Simulation summary

triclinic TiZrHfSSe5 [P1, #1] by optB86b-vdW (remark: doubtful: it includes the strain energy of another functional's geometry) → excess enthalpy over a mechanical mixture of Cm Hf2ZrSSe5 and Cm ZrTi2SSe5 6.619 meV per atom